First-principles data

hybrid DFT (HSE06) run on tetragonal MnCs2F5 [#123] finished: theoretical minimum direct band gap = 4.19 eV
hybrid DFT (HSE06) run on orthorhombic NpZnSr2S5 [#36] finished: theoretical minimum direct band gap = 2.54 eV
hybrid DFT (HSE06) run on Cs3Tl3CaCl8 [R-3m] finished: theoretical minimum direct band gap = 4.89 eV, theoretical E_gap with SO coupling = 4.53 eV, theoretical lowest direct bandgap including spin-orbit interaction = 4.71 eV
hybrid DFT (HSE06) run on orthorhombic CmVO3 [#62] finished: theoretical minimum direct band gap = 2.21 eV, theoretical E_gap with SO coupling = 2.20 eV
DFT (r2SCAN) run on triclinic V2Se3 [#2] finished: theoretical minimum direct band gap = 0.14 eV
DFT (r2SCAN) run on monoclinic Cs3Sb2N3O9F6 [#15] finished: theoretical minimum direct band gap = 3.70 eV, theoretical E_gap with SO coupling = 3.67 eV
r²SCAN+rVV10 run on orthorhombic Cd3Gd2Ba4S10 [#36] finished: theoretical minimum direct band gap = 2.28 eV
hybrid DFT (HSE06) run on monoclinic PuSrBaN3 [#15] finished: theoretical minimum direct band gap = 1.23 eV
hybrid DFT (HSE06) run on monoclinic PuAg2Rb2Se4 [#12] finished: theoretical minimum direct band gap = 0.91 eV
hybrid DFT (HSE06) run on monoclinic KSrYB2O6 [#11] finished: theoretical minimum direct band gap = 5.69 eV, theoretical E_gap with SO coupling = 5.69 eV
hybrid DFT (HSE06) run on monoclinic Li2S5O16 [#15] finished: theoretical minimum direct band gap = 6.93 eV, theoretical E_gap with SO coupling = 6.92 eV
r²SCAN+rVV10 run on rhombohedral NpSm3Tl3S8 [#166] (remark: 4f levels left out) finished: theoretical minimum direct band gap = 1.18 eV, theoretical E_gap with SO coupling = 1.04 eV